First-principles data

| crystal | space group | case | functional | remark | result |
|---|---|---|---|---|---|
| interstitial O in amorphous InGaZnO4 (cooled at 270 K/ps) | - | at a site where it rests at charge 0 as a peroxide ion, with O bonded to Zn at 2.02 Å, Ga at 2.06 Å, and O bonded to Ga at 1.98 Å, Zn at 2.03 Å | HISS | a learned potential made the glass; not checked against measurements, and a related check on crystals missed; one site in one model; includes a lasting rearrangement of the glass | transition level below conduction band (0/-2) 1.65 eV; transition level above valence band (0/-2) 1.88 eV |
| gaseous BMe2Cl | - | name: chlorodimethylborane | ωB97M-V//ωB97X-D3(BJ) | - | change in the cation's energy on relaxing from the neutral's geometry -0.36 eV |
| Li5Ni3N3 | P-62m, hexagonal | r2SCAN-relaxed structure | r²SCAN + Boltzmann transport with a constant mean free path | this method missed its lab check; so anisotropic that a polycrystal's value can lie far from the mean; numerically unsure, as it hardly conducts in one direction | apparent carrier density from the size of the mean Hall coefficient at 295 K 1.16 ×10²² cm⁻³ |
| the gas-phase dissociative ionization e⁻ + PtCp(OH) → PtCp⁺ + OH + 2 e⁻ | - | - | ωB97M-V//ωB97X-D3(BJ) | not checked against measurements; a ground state's spin is unsure | thermochemical threshold energy at 0 K 10.76 eV |
| Au on Mo's site in free-standing monolayer 2H-MoTe2 | - | - | HSE06 hybrid DFT | such sites, shapes and spins missed their lab check | distance from the Au atom to its nearest neighbour, Te (charge -1) 2.63 Å; Bader charge of the Au atom (charge -1) -0.38 e; distance from the Au atom to its nearest neighbour, Te (charge -2) 2.63 Å; Bader charge of the Au atom (charge -2) -0.36 e |
| amorphous indium zinc oxide with an atomic In:Zn ratio of 1:1 | - | O atom (neighbours Zn at 1.91 Å (which has 4 O), Zn at 2.00 Å (4 O), In at 2.11 Å (6 O); 2.09 Å from the defect) at an O vacancy holding one H (charge +1; as H on metal; the missing O was bonded to 1 In and 3 Zn; nearest metals Zn at 1.7 Å, In at 2.2 Å, Zn at 2.4 Å, Zn at 2.5 Å and In at 3.3 Å) | r²SCAN ΔSCF | not checked against measurements; a learned potential made the glass; without the cell's charged background, about 0.2 eV higher per unit of positive charge | core-level O 1s binding-energy shift (relative to its element's mean in the defect-free film) -0.44 eV |
| wurtzite Zn0.67Mg0.33O with Se on 8.33% of the anion sites | - | stress-free, one quasi-random Zn32Mg16O44Se4 cell, single domain | HSE06 hybrid DFT | not checked against measurements | piezoelectric constant e33 1.25 C/m²; piezoelectric constant e31 -0.51 C/m²; piezoelectric constant e15 -0.40 C/m²; piezoelectric constant e31,f of a clamped film -1.10 C/m² |
| gas-phase dissociative ionization e⁻ + BMe(NEt2) → B(NEt2) + CH3⁺ + 2 e⁻ | - | - | B2GP-PLYP-D3(BJ)//ωB97X-D3(BJ) | not checked against measurements | thermochemical threshold energy at 0 K 12.69 eV |
| initially bare InP(110), after adsorbing 0.7 HCl per nm² | - | 1.47 nm² cell | HSE06//r²SCAN+rVV10 | r2SCAN+rVV10 missed its lab check on level shifts | shift of the vacuum level from the unmodified surface (against the potential deep in the slab) 0.31 eV |
| bare Si(100) in the p(2×2) buckled-dimer reconstruction | - | surface Si atom (bonded to 3 Si, and to Ga of the adsorbate; 0.2 Å below the adsorbate-free surface's top heavy atom) beside reacted GaMe3 (split into C2H6Ga (on Si) and CH3 (on Si)), adsorbed at a surface density of 0.85 × 10¹⁴ per cm² | r²SCAN+rVV10 | other products may be lower | shortest bond length Si-Si 2.36 Å; longest bond length Si-Si 2.41 Å; bond length Si-Ga (to the adsorbate) 2.38 Å |
| hydroxylated α-cristobalite SiO2(101) with 4.9 single silanols per nm² | - | reaction O-H* + Zr(NEtMe)4 → O-Zr(NEtMe)3* + HNEtMe (first ligand exchange), slab model with a 1.63 nm² lateral cell | HSE06-D3(BJ)//r²SCAN+rVV10 | not checked against measurements | reaction energy (from the separated reactants to the separated products, at the best site found) -2.11 eV |
| amorphous In-Ga-Zn oxide (In:Ga:Zn = 3:1:2) | - | In atom (neighbours O at 2.05, 2.13 and 2.18 Å; nearest metal Zn at 2.91 Å; 1.82 Å from the defect) with the most spin in its sphere at an O vacancy (charge +1; the missing O was bonded to 1 In, 2 Ga and 1 Zn; nearest metals In at 1.8 Å, Ga at 2.1 Å, Zn at 2.1 Å, Ga at 2.2 Å and In at 3.8 Å) | LAK on r²SCAN geometries | a learned potential made the glass; it may ionize in a larger cell; this form is never the stable one in HSE06 | net s spin on the atom (in its PAW sphere) 0.192 electrons; net p spin on the atom (in its PAW sphere) 0.100 electrons; net d spin on the atom (in its PAW sphere) -0.011 electrons |
| HI_ads on copper (111) | - | - | r²SCAN+rVV10//rev-vdW-DF2 | the same calculation in rev-vdW-DF2 missed its lab check on binding energies | harmonic free energy of adsorption at 10 Pa (200 °C) 0.53 eV; harmonic free energy of adsorption at 10 Pa (300 °C) 0.73 eV; harmonic free energy of adsorption at 10 Pa (400 °C) 0.93 eV |
| amorphous Ga-Zn oxide (Ga:Zn = 2:1) | - | Ga atom (bonded to 4 O; 3.01 Å from the defect) at interstitial H (charge +1; as a hydroxyl; nearest metals Ga at 2.4 Å, Zn at 2.5 Å, Ga at 2.7 Å, Ga at 2.8 Å and Zn at 2.8 Å) | r2SCAN meta-GGA | such values missed their lab check; a learned potential made the glass | quadrupole coupling C_Q of ⁷¹Ga 16.6 MHz; field-gradient asymmetry η 0.18 |
| gaseous IrOBr4 | - | name: tetrabromooxoiridium | ωB97X-D3(BJ) | - | lowest Hirshfeld spin population on one Br atom -0.03; highest Hirshfeld spin population on one Br atom 0.07 |
| Ru(0001) + 4.0 Br nm⁻² (terrace) | - | etch step *RuBr + *Br → RuBr2(g) (the Ru is an adatom, and takes Br from the terrace), periodic surface cell, 1.01 nm² in area | RPBE//r²SCAN+rVV10 | not checked against measurements; a higher saddle may lie on the way | activation barrier 0.45 eV; reverse barrier (from the adsorbed products) 0.11 eV |